{"formula": "InGaZnO4 (amorphous, low density, 5.24 g/cm³)", "case": "Zn atom (bonded to 4 O; 2.45 Å from the defect) at interstitial H (charge -1; as a hydroxyl; nearest metals Ga at 2.4 Å, Zn at 2.5 Å, Zn at 2.5 Å, In at 2.6 Å and In at 3.1 Å)", "xc": "r2SCAN", "remark": "not checked against measurements; a learned potential made the glass; metals trap two of the electrons, and in HSE06 such forms are almost never as stable as charge +1; includes a lasting rearrangement of the glass; without the cell's charged background, about 0.2 eV higher per unit of positive charge; with the core hole its sign may differ", "initial-state Zn 1s binding-energy shift (relative to its element's mean in the defect-free film) [eV]": -0.22, "initial-state Zn 1s binding-energy shift (relative to the same atom without the defect) [eV]": -0.39}